First-principles data

At the GW (G0W0@r²SCAN) level, tetragonal scheelite BiVO₄ (uniaxially strained by +2% along [001], zero transverse strain) shows a theoretical band gap E_g of 3.54 eV.
According to HSE, Be2 Br6 Cs1 K1 (Cm) has a theoretical band gap E_g of 5.60 eV.
Measurements on Sc2 Se3 (Fddd) find a band gap of 2.13 eV. According to vdW-DF3-opt2, Sc2 Se3 (Fddd) has a theoretical band gap E_g of 0.45 eV.
Experiment gives LiInSe2 (Pna21) a band gap of 2.83 eV (298 K). According to HSE, chalcopyrite LiInSe₂ (I-42d) has a theoretical band gap E_g of 2.58 eV.